DFT results

formula	symmetry	functional	modulus of elasticity in shear [GPa]	Young's modulus [GPa]
Rb$_4$OBr$_2$	P$\bar{6}$2m, no. 189	r2SCAN+rVV10	7	20